Simulation summary

crystal	symmetry	method	result
intermetallic Ta5Nb4Fe	P4/mmm	r2SCAN meta-GGA	elastic constant (C11) 259 GPa; elastic constant (C12) 148 GPa; elastic constant (C13) 151 GPa; elastic constant (C33) 268 GPa; elastic constant (C44) 47.5 GPa; elastic constant (C66) 44.5 GPa
kanonaite (AlMnSiO5)	-	r²SCAN+U	field gradient Vzz (Mn) 1.32 ×10²¹ V/m²; field gradient's asymmetry (Mn) 0.46; quadrupole coupling size (Mn) 10.5 MHz; highest NQR line (Mn) 3.03 MHz; field gradient Vzz (Al) -0.27 ×10²¹ V/m²; field gradient's asymmetry (Al) 0.98
intermetallic LaRh2Al10	Cmcm	r2SCAN meta-GGA	field gradient Vzz (La) 1.09 ×10²¹ V/m²; field gradient's asymmetry (La) 0.72; quadrupole coupling size (La) 5.43 MHz; highest NQR line (La) 1.10 MHz; field gradient Vzz (Rh) 2.02 ×10²¹ V/m²; field gradient's asymmetry (Rh) 0.95
intermetallic RbNa6Hg4	P-6m2	r2SCAN meta-GGA	energy of formation -0.19 eV/atom